Simulation summary

Within DFT (PBEsol), the band of the O-H stretch of OH bonded to Hf and Si (one mode per cell) at the reacting site before the step Hf-O-H* + AlMe3 → Hf-O-AlMe2* + CH4 (earlier: HfCl4 binds at O-H and loses Cl as HCl, then H2O replaces the grafted group's Cl with OH, releasing HCl (three times)) on α-cristobalite SiO2(101) with 4.9 single silanols per nm² (1.6 nm² cell) (remark: not checked against measurements; rough, from few k-points) is found to have an IR intensity per cell summed over both in-plane directions of 170 km/mol.